Computed values

We ran r2SCAN-D4//ωB97X-D3(BJ) on gas-phase In(OAc)⁺ production via e⁻ + In(OAc)2 → In(OAc)⁺ + OAc + 2e⁻ (remark: not checked against measurements) and found that its thermochemical reaction threshold ΔE(0 K) is 10.62 eV.

When an interstitial O2 molecule in amorphous InGaZnO4 of low density (4.75 g/cm³) (charge -1, as a superoxide ion, with O bonded to Zn at 2.00 Å, and O bonded to Zn at 2.05 Å) is calculated with DFT-r2SCAN (remark: a learned potential made the glass; in a larger cell the conduction band may take its electrons), the O–O bond length is 1.324 Å, the highest local vibrational mode frequency of the defect (harmonic, frozen host) is 1202 1/cm and the mean atoms-in-molecules (AIM) charge of that oxygen is -0.37 e.

When P1 V2 [Pnma, No. 62] (r2SCAN-optimized geometry with lattice parameters b < a < c) is calculated with PBEsol + Boltzmann transport with a constant mean free path (remark: the same calculation in r2SCAN missed its lab check), the low-field ordinary Hall constant at 295 K for a field applied along the a direction (positive if hole-like) is -1.19 ×10⁻¹⁰ m³/C, the normal Hall coefficient at 295 K (low field along b, negative for n-type conduction) is -0.757 ×10⁻¹⁰ m³/C, the low-field ordinary Hall coefficient RH at 295 K for B ∥ c is -0.445 ×10⁻¹⁰ m³/C and the low-field ordinary Hall constant at 295 K, averaged over field directions (positive if hole-like) is -0.799 ×10⁻¹⁰ m³/C.

We ran HSE06 ΔSCF on r2SCAN+rVV10 geometries on a surface Hf atom (bonded to 6 O, and to O of the adsorbate; 1.8 Å below the adsorbate-free surface's top heavy atom) beside intact adsorbed EtOH on hydroxylated monoclinic HfO2(-111), with 2.3 terminal OH and 2.3 bridging OH per nm² (coverage 0.76 per nm²) (remark: its lab check passed, but had no case like this; its calibration, in a metal, may not carry over; less sure for a transition metal in a compound) and found that its Hf 4f7/2 BE (vs. E_vac of the adsorbate-free surface, one-point calibration to experiment) is 21.49 eV.

When the gas-phase reaction HfCp2Cl2 + SiH(NH2)3 → HfHCp2Cl + SiCl(NH2)3 (second reactant: a molecular model of a hydride on nitride; surface modeled: silicon nitride) is calculated with ωB97M-V//ωB97X-D3(BJ) (remark: not checked against measurements), the activation enthalpy at 298 K relative to the separated reactants on the singlet surface is 76.4 kJ/mol.

When a C atom (bonded to 2 H and 2 C; one of 2 alike) of intact adsorbed (1,3-cyclohexadiene)(methylcyclopentadienyl)iridium on clean Ir(111) surface (coverage = 0.98/nm2) is calculated with r2SCAN ΔSCF on r2SCAN+rVV10 geometries (remark: not checked against measurements; partly dissociated, with a bond stretched by over 18%; the hole is probably overscreened in this small cell; a charge-transfer final state, so the main line may lie higher), the core-level C 1s binding-energy shift (relative to C bonded to 2 H and 2 C in gaseous Ir(MeCp)(chd), after adding the adsorbate-free surface's work function) is 1.15 eV and the final-state (screening) part of the C 1s shift (relative to C bonded to 2 H and 2 C in gaseous Ir(MeCp)(chd), after adding the adsorbate-free surface's work function) is -1.51 eV.

When the initial uptake of tricarbonyl(trimethylenemethane)ruthenium after the inhibitor butylphosphonic acid (100 Pa; a layer with a one-molecule gap in each cell wherever it stays) on WO3 (amorphous, OH: 4.1 nm⁻², W native oxide model) vs SiO2 (amorphous, OH: 4.1 nm⁻²) (P_prec = 10 Pa) is calculated with transition-state theory on optB88-vdW//r2SCAN+rVV10 (no better than guessing on published processes) (remark: r2SCAN+rVV10 missed its lab check on sticking probabilities; first steps on ideal surfaces, not a film's selectivity; one patch of a glass that a learned potential made; the limits are for a further step that takes 1 s or no time; the reference surface relaxed to a lower form; the slab has a lower form; this approach missed its lab check on selectivity; uptake on SiO2 may be too high; uptake on oxidised W is rough), the lower-bound log₁₀ uptake-rate ratio, oxidised W/SiO2, at 250 °C is 8.4, the lower-bound log₁₀ uptake-rate ratio, oxidised W/SiO2, at 350 °C is 5.1, the upper bound of the log10 uptake-rate ratio of oxidised W to SiO2 at 250 °C is 10.5 and the upper bound of the log10 uptake-rate ratio of oxidised W to SiO2 at 350 °C is 9.0.

When butylphosphonic acid adsorbed on amorphous MoO3, OH coverage 4.1 nm⁻² (native MoOx model) (simulation cell cross-section 1.46 nm²) is calculated with transition-state theory on rev-vdW-DF2//r2SCAN+rVV10 (remark: not checked against measurements; one patch of a glass that a learned potential made), the Arrhenius desorption activation energy of the intact molecule at 250 °C is 1.59 eV, the common logarithm of k_des in s⁻¹ for the molecularly adsorbed species leaving intact at 150 °C is 1.1, the common logarithm of k_des in s⁻¹ for the molecularly adsorbed species leaving intact at 250 °C is 4.8, the common logarithm of k_des in s⁻¹ for the molecularly adsorbed species leaving intact at 350 °C is 7.2 and the common logarithm of k_des in s⁻¹ for the molecularly adsorbed species leaving intact at 450 °C is 9.0.